Simulation summary

With PBEsol on r2SCAN geometries, we obtain for vacancy-mediated migration of Os in Ir (Fm-3m) (on Ir's site, paired with a vacancy of Ir) a magnetic moment of Os at the transition state of 0 Bohr magnetons.